DFT results

[PBEsol] SrCaCu2O4 (space group P4/mmm, no. 123), biaxially strained by -3% in the (110) plane: strain normal to the (110) plane = 1.490 %
[PBEsol] TaNbC2 (space group P4/mmm, no. 123), biaxially strained by +1.5% in the (110) plane: strain normal to the (110) plane = -0.489 %
[PBEsol] CePd2Ga2 (space group P4/nmm, no. 129), biaxially strained by -1.5% in the (110) plane: strain normal to the (110) plane = 2.904 %
[PBE] Ba2ZrTiO6 (space group P4/mmm, no. 123), biaxially strained by +3% in the (110) plane: strain normal to the (110) plane = -1.708 %
[PBEsol] Cu2ZnSnSe4 (space group I-42m), -2.4% biaxial strain in the (110) plane: strain normal to the (110) plane = 2.241 %
[r²SCAN] Hf2SnSiO8 (space group I-4m2, no. 119), biaxially strained by -3% in the (110) plane: strain normal to the (110) plane = 3.657 %
[PBE] SrPbTi2O6 (space group I-42m, no. 121), biaxially strained by +0.75% in the (110) plane: strain normal to the (110) plane = -0.563 %
[PBEsol] anatase-type zirconia, biaxially strained by -2% in the (110) plane: strain normal to the (110) plane = 2.563 %
[PBEsol] B2 iron monoaluminide, biaxially strained by +1% in the (110) plane (remark: doubtful): strain normal to the (110) plane = -0.527 %
[PBE] HfWTi2O8 (space group P-4m2), +3% biaxial strain in the (110) plane: strain normal to the (110) plane = -3.164 %
[r²SCAN] BaCaTi2O6 (space group P4/mmm, no. 123), biaxially strained by +3% in the (110) plane: strain normal to the (110) plane = -1.732 %
[r²SCAN] KIn2CP (space group P4mm, no. 99), biaxially strained by -2.25% in the (110) plane: strain normal to the (110) plane = 0.780 %
[r²SCAN] AgInI2 (space group I4/mcm), +1% biaxial strain in the (110) plane: strain normal to the (110) plane = -0.840 %
[PBEsol] CuAu-I-type PtMn, biaxially strained by +0.5% in the (110) plane (remark: not the ground state): strain normal to the (110) plane = -0.545 %
[PBE] CuAu-ordered InGaSb2 (space group P-4m2), -3% biaxial strain in the (110) plane: strain normal to the (110) plane = 2.855 %
[PBEsol] BiCuSeO (space group P4/nmm, no. 129), biaxially strained by -1% in the (110) plane: strain normal to the (110) plane = 0.877 %